Task: estimate the a learned potential result for a-As60Te40.
Answer: density 5.211 g/cc, total atom concentration 32.69 atoms/nm³ and mean number of nearest neighbours per atom 2.695

Q: What does DFT-r2SCAN give for a-Hf0.59Al0.41O1.37N0.28 (remark: a learned potential made the glass)?
A: The static dielectric constant ε_0 is 16.9.

Task: estimate the DFT-r2SCAN result for a-Sb38Se37As25 (remark: a learned potential made the glass).
Answer: static dielectric constant ε_0 24.3

Task: estimate the r2SCAN with HSE06's shift result for a-Ta2O5-HfO2-MgO (molar ratio 31.6:38.2:30.3) (remark: a learned potential made the glass).
Answer: calculated Tauc band gap 4.82 eV and optical constant n at 633 nm 2.058

Task: estimate the r2SCAN+rVV10 result for amorphous Si at 2.402 g/cm³ (remark: a learned potential made the glass).
Answer: Young's modulus of elasticity 127 GPa, mean number of nearest neighbours 4.00, average distance between bonded atoms 2.338 Å, per-atom formation energy 0.234 eV per atom and hydrostatic stress (compression positive) 2.8 GPa

Task: estimate the r2SCAN with HSE06's shift result for a-Si0.58Al0.15B0.14Sr0.13O0.69N0.69 (remark: a learned potential made the glass).
Answer: calculated Tauc band gap 5.00 eV and optical constant n at 633 nm 1.791

Q: What does r2SCAN with HSE06's shift give for a-Al2O3-SiO2 (molar ratio 86.9:13.1) (remark: a learned potential made the glass)?
A: The calculated Tauc band gap is 5.68 eV and the optical constant n at 633 nm is 1.682.

Q: What does DFT-r2SCAN give for a-ZnO-SiO2-P2O5 (molar ratio 44.8:40.2:14.9) (remark: a learned potential made the glass)?
A: The static dielectric constant ε_0 is 6.35.

Task: estimate the r2SCAN with HSE06's shift result for a-La2O3-ZrO2-Ta2O5 (molar ratio 37.9:57.1:5) (remark: a learned potential made the glass).
Answer: calculated Tauc band gap 5.12 eV and optical constant n at 633 nm 2.102

Q: What does r2SCAN+rVV10 give for amorphous ZrO2-doped TiO2 (15 mol% ZrO2) (remark: a learned potential made the glass)?
A: The density is 4.223 g/cc, the Young's modulus of elasticity is 124 GPa, the avg. CN of cations is 5.88, the average distance between bonded atoms is 1.983 Å and the per-atom formation energy is -3.35 eV per atom.

Q: What does r2SCAN+rVV10 give for a-Se69S24Ge7 (remark: a learned potential made the glass)?
A: The density is 3.678 g/cc, the Young's modulus of elasticity is 11.3 GPa, the mean number of nearest neighbours is 2.14, the average distance between bonded atoms is 2.299 Å and the per-atom formation energy is 0.0366 eV per atom.

Task: estimate the DFT-HSE06 result for a-Si0.92Ti0.08O1.02N0.65 (remark: a learned potential made the glass).
Answer: calculated bandgap with tail states 3.23 eV

Q: What does DFT-r2SCAN give for amorphous Mg50Si36Y14 oxide (remark: a learned potential made the glass)?
A: The calculated bandgap with tail states is 4.29 eV.

Q: What does DFT-r2SCAN give for a-Si0.6Al0.4O1.18N0.41 (remark: a learned potential made the glass)?
A: The ΔE_form is -2.428 eV per atom.

Task: estimate the r2SCAN+rVV10 result for amorphous Sn66Si26Ga8 oxide (remark: a learned potential made the glass).
Answer: density 5.355 g/cc, Young's modulus of elasticity 104 GPa, avg. CN of cations 5.24, average distance between bonded atoms 1.968 Å and per-atom formation energy -2.03 eV per atom

Task: estimate the r2SCAN+rVV10 result for amorphous Zr88La12 oxide (remark: a learned potential made the glass).
Answer: density 5.613 g/cc, Young's modulus of elasticity 124 GPa, avg. CN of cations 6.60, average distance between bonded atoms 2.187 Å and per-atom formation energy -3.69 eV per atom

Q: What does r2SCAN+rVV10 give for a-HfO2-La2O3-Sc2O3 (molar ratio 71.8:25:3.2) (remark: a learned potential made the glass)?
A: The density is 7.737 g/cc, the Young's modulus of elasticity is 108 GPa, the avg. CN of cations is 6.42, the average distance between bonded atoms is 2.267 Å and the per-atom formation energy is -3.76 eV per atom.

Task: estimate the r2SCAN+rVV10 result for a-ZrO2-La2O3-TiO2 (molar ratio 61.2:17.6:21.2) (remark: a learned potential made the glass).
Answer: density 5.476 g/cc, Young's modulus of elasticity 111 GPa, avg. CN of cations 6.47, average distance between bonded atoms 2.221 Å and per-atom formation energy -3.66 eV per atom

Q: What does r2SCAN with HSE06's shift give for a-Se66Sb24Ge10 (remark: a learned potential made the glass; this method failed a lab check: Tauc gap, between like materials)?
A: The calculated Tauc band gap is 1.47 eV.

Q: What does r2SCAN+rVV10 give for a-Hf0.56Si0.27Al0.17O1.75N0.11 (remark: a learned potential made the glass)?
A: The density is 6.670 g/cc, the Young's modulus of elasticity is 133 GPa, the avg. CN of cations is 5.40, the average distance between bonded atoms is 1.971 Å and the per-atom formation energy is -3.28 eV per atom.

Q: What does r2SCAN with HSE06's shift give for a-Se40As31Ga29 (remark: a learned potential made the glass)?
A: The optical constant n at 1550 nm is 2.928.

Task: estimate the r2SCAN with HSE06's shift result for amorphous Zr73Sr14Ta13 oxide (remark: a learned potential made the glass).
Answer: calculated Tauc band gap 5.04 eV and optical constant n at 633 nm 2.115

Task: estimate the r2SCAN with HSE06's shift result for a-In2O3-SnO2 (42.9 mol% In2O3, balance SnO2) (remark: a learned potential made the glass).
Answer: optical constant n at 633 nm 2.118

Task: estimate the r2SCAN+rVV10 result for a-Al2O3-Y2O3-HfO2 (molar ratio 55.8:21.2:23) (remark: a learned potential made the glass).
Answer: density 4.730 g/cc, Young's modulus of elasticity 136 GPa, avg. CN of cations 5.29, average distance between bonded atoms 2.012 Å and per-atom formation energy -3.46 eV per atom